First-principles data

With Boltzmann equation in r²SCAN, we obtain for Sr6MgZr(BO3)6 (R-3) a share of the lattice thermal conductivity that is tunnelling between modes at 300 K by the Boltzmann equation in r2SCAN of 27.50 %, a ratio of the best direction's lattice thermal conductivity to the worst's at 300 K by the Boltzmann equation in r2SCAN of 1.31, a lattice thermal conductivity in its worst direction at 300 K by the Boltzmann equation in r2SCAN of 1.55 W/(m K), a mean width of the phonons, as a share of their frequency, at 300 K by the Boltzmann equation in r2SCAN of 3.27 % and a mean lattice thermal conductivity in r2SCAN at 300 K of 1.71 W/(m K). With r²SCAN+rVV10, we obtain for Sb2TeBr (R-3m) a density of 5.54 g/cm³, an energy above competing phases of 29 meV/atom and a cohesive energy of 2.66 eV/atom. Calculations on Mg2MnGa3(112) (Cmcm) with r2SCAN meta-GGA yield a surface energy of 0.93 J/m². With r²SCAN with independent particles and HSE06's gap, we obtain for geikielite (MgTiO3) (R-3) (gap: HSE06, wavelength: 589, thickness: 500) a spread of the onset of absorption between polarisations of 0.00 eV, an absorption coefficient at 589 nm of 0.00 per μm, a limiting solar efficiency of a film 500 nm thick of 0.0 %, an electronic permittivity by independent particles of 4.18 and a Abbe number of 30.7. Calculations on PbSb2O6-type CaSb2O6 (P-31m) (temperature: 300, mass of: Ca, mass: 137.0) with Boltzmann equation in the hybrid HSE06, with Ca's mass set to 137 yield a share of the lattice thermal conductivity that is tunnelling between modes at 300 K by the Boltzmann equation in HSE06, with one element's mass changed of 1.86 %, a share of the heat-carrying phonons' scattering that is by four-phonon collisions at 300 K by the Boltzmann equation in HSE06, with one element's mass changed of 8.0 %, a free path beyond which half of the heat is carried at 300 K by the Boltzmann equation in HSE06, with one element's mass changed of 36.0 nm, a lattice thermal conductivity along a at 300 K by the Boltzmann equation in HSE06, with one element's mass changed of 12.47 W/(m K), a lattice thermal conductivity along b at 300 K by the Boltzmann equation in HSE06, with one element's mass changed of 12.47 W/(m K) and a lattice thermal conductivity along c at 300 K by the Boltzmann equation in HSE06, with one element's mass changed of 5.48 W/(m K). Calculations on Sr5(AsO4)3F (P63/m) (gap: G0W0) with G0W0@r²SCAN yield a calculated least direct gap by G0W0, before the exciton of 7.40 eV. With r²SCAN+rVV10, we obtain for InGaSe3 (P6_1) a density-of-states mass of the electrons of 0.17 mₑ, a density-of-states mass of the holes of 4.44 mₑ, an electrons' least distance to the next band, among the states near their edge of 0.31 eV, an electron mass in the lightest direction of 0.17 mₑ, an electron mass in the heaviest direction of 0.19 mₑ and a distance from the electrons' edge to the other spin's of 0.00 eV. Calculations on Ra2MnTiO5 (Ima2) with r²SCAN+U yield a density of 7.45 g/cm³ and an energy above competing phases of 73 meV/atom.